Simulation summary

| Formula | Space group | Functional | Result |
|---|---|---|---|
| LuLiP4O12 | C2/c, no. 15 | r²SCAN | calculated band gap 6.82 eV |
| HgLaRbCl6 | P-31c, no. 163 | r2SCAN+rVV10 | energy above hull 101 meV/atom; cohesive energy 3.51 eV/atom; density 3.53 g/cm³; formation energy with spin-orbit coupling -1.989 eV/atom |
| Zn3Ti7 | C2/m, no. 12 | r²SCAN | resistivity times mean free path along worst axis 49.1 ×10⁻¹⁶ Ω m² |
| HfInAg3Te4 | P-43m, no. 215 | r2SCAN+rVV10 | mean Bader basin volume (Ag) 26.5 Å³; mean Bader basin volume (In) 34.5 Å³; mean Bader basin volume (Hf) 16.9 Å³; mean Bader basin volume (Te) 43.5 Å³ |
| In6HgTe4 | P-1, no. 2 | r2SCAN+rVV10 | elastic constant (C11) 61.5 GPa; elastic constant (C12) 14.9 GPa; elastic constant (C13) 28.9 GPa; elastic constant (C22) 63.2 GPa; elastic constant (C23) 26.5 GPa; elastic constant (C33) 64.2 GPa |
| C6H8CdClO3P | C2/c, no. 15 | r2SCAN+rVV10 | electrons per atom (filled shells, Cd 4d) 10; band centre from the valence band top (filled shells, Cd 4d) -6.71 eV; electrons per atom (filled shells, H 1s) 0.7; band centre from the valence band top (filled shells, H 1s) -5.32 eV; electrons per atom (filled shells, C 2p) 2.9; band centre from the valence band top (filled shells, C 2p) -3.93 eV |
| Ag7Pt3 | Amm2, no. 38 | r²SCAN | interband ε2 (3 eV) 9.9; interband ε2 (5 eV) 4.4 |
| Ga5Fe2Y4 | P2/m, no. 10 | r²SCAN | electrons per atom (filled shells, Ga 4p) 2.3; band centre from the Fermi level (filled shells, Ga 4p) -2.31 eV |